1. Zr₃C₂ (space group R3̄m): v2-sregTM DOS near EF (about ±0.2 eV) 0.441 states/eV per atom